When vacancy-mediated Mg diffusion in RuTi (Pm-3m) (occupying the Ti lattice site, associated with a missing Ti atom) is calculated with DFT-r2SCAN, the Bader charge on Mg in the most stable configuration is 1.58 e, the Mg magnetic moment in the lowest-energy configuration is 0 μ_B, the ground-state relaxation volume is -5.9 Å^3, the shortest Mg-Ru distance in the lowest-energy state is 2.70 Å and the shortest Mg-Ti distance in the lowest-energy state is 3.01 Å. When a Mg–H defect pair (Mg_Ti–H_i) in rutile (TiO2) (charge -1, atom: Mg with 6 O at 2.02 to 2.07 Å, part of the defect) is calculated with DFT-r2SCAN, the ground-state Bader charge of Mg is 1.69 e. When interstitial Mg in amorphous TaB2 (geometry-optimized from the largest cavities, site average) is calculated with DFT-r2SCAN (remark: a learned potential made the glass), the Bader charge of Mg at rest is 1.62 e, the QTAIM atomic volume of Mg at the equilibrium position is 4.5 Å^3, the Mg magnetic moment at the energy minimum is 0 μ_B and the relaxed NN distance around Mg is 2.17 Å. When Mg-site Sc in MgO (Fm-3m) (charge +1, atom: Mg with 6 O at 2.07 to 2.14 Å, 3.0 Å from the defect) is calculated with DFT-r2SCAN, the ground-state Bader charge of Mg is 1.67 e and the change in Mg Bader charge relative to the perfect crystal is 0.00 e. When substitutional Mg on the W site in amorphous Ta40W35Si25 (site average) is calculated with DFT-r2SCAN (remark: a learned potential made the glass), the Bader charge on the Mg atom is 1.56 e, the volume assigned to magnesium by Bader partitioning of the charge density is 5.0 Å^3, the magnetic moment of the magnesium atom, m(Mg) is 0 μ_B and the nearest-neighbour distance from Mg is 2.52 Å. When single Mg atom on freestanding monolayer 1H-MoSe2 with an O_Se substitutional defect in the upper face (adsorption geometry, approach from the underside) is calculated with r2SCAN+rVV10, the Bader charge on the Mg atom is 0.73 e, the Hirshfeld atomic spin moment, Mg is 0.00 μ_B, the net spin magnetization is 0.0 μ_B and the minimum Mg–Se separation is 2.86 Å.